Simulation summary

formula & case & functional & remark & adsorption energy E$_{ads}$ (negative = exothermic) [eV] \\
\hline
AlMe3 adsorbed on α-cristobalite SiO2(101) with 2.4 OSiMe3 and 2.4 OH per nm² & molecularly adsorbed at 0.61 per nm² & CCSD(T)-corrected RPA+rSE//r²SCAN+rVV10 & not checked against measurements; distant slab atoms move, so it may depend on the cell's size; one of several forms of this termination; counts from the monomer, though the vapour can be largely dimers & -0.89 \\
CF3COOH adsorbed on bare Si(100), with buckled dimers (p(2×2)) & coverage 0.85 per nm², intact & HSE06-D3//r²SCAN+rVV10 & the same calculation in r2SCAN+rVV10 missed its lab check; at best metastable, as a reacted form is lower in r2SCAN+rVV10 & -1.93 \\